orthorhombic Pb6S2TeSe3 (space group Amm2) | r2SCAN meta-GGA (remark: doubtful: the cell and its end members may not have kept one structure) | enthalpy of mixing ΔH_mix from the I4/mmm end members Pb3SSe2 and Pb3STe2: 12.71 meV atom⁻¹